DFT results

According to HSE, SrCdBiF (space group P4/nmm) (+2% uniaxial strain along [110], other dimensions held) (remark: without LO-TO splitting) has a highest Γ-point phonon frequency of 211 cm^-1.
At the r²SCAN level, ordered GaP0.2As0.2Sb0.6 (space group R3m) (remark: without LO-TO splitting) shows a highest Γ-point phonon frequency of 349 cm^-1.
At the HSE level, GaAl2MoSc2 (space group C2/m) (sheared by +3.6% between the [010] and [100] axes) (remark: without LO-TO splitting) shows a highest Γ-point phonon frequency of 430 cm^-1.
According to GGA-PBEsol, HfNb3Se6 (space group R-3) (remark: without LO-TO splitting) has a highest Γ-point phonon frequency of 271 cm^-1.
According to r²SCAN, ordered Mg0.25Hg0.25Zn0.5Se (space group P-4m2) ((001)-plane biaxial strain: -3%) (remark: without LO-TO splitting) has a highest Γ-point phonon frequency of 337 cm^-1.
According to SevenNet-0 (machine-learned potential), ScLuN2 (space group C2/m) (remark: without LO-TO splitting) has a highest Γ-point phonon frequency of 642 cm^-1.
At the GFN1-xTB (tight binding) level, delta′-Ti2N (space group I41/amd) (+1% biaxial strain in the (001) plane) (remark: without LO-TO splitting) shows a highest Γ-point phonon frequency of 328 cm^-1.
According to HSE, SrTeF6 (space group C2/m) (remark: without LO-TO splitting) has a highest Γ-point phonon frequency of 568 cm^-1.
According to MACE-MPA-0 (machine-learned potential), NbTiO4 (space group Cmmm) (remark: without LO-TO splitting) has a highest Γ-point phonon frequency of 578 cm^-1.
At the rVV10 level, I3F (space group Cmc21) (remark: without LO-TO splitting) shows a highest Γ-point phonon frequency of 334 cm^-1.
According to MACE-MPA-0 (machine-learned potential), Y3LuB4 (space group Cm) (+0.8% biaxial strain in the (001) plane) (remark: without LO-TO splitting) has a highest Γ-point phonon frequency of 880 cm^-1.
According to rVV10, InBi (space group P4/nmm) (remark: without LO-TO splitting) has a highest Γ-point phonon frequency of 109 cm^-1.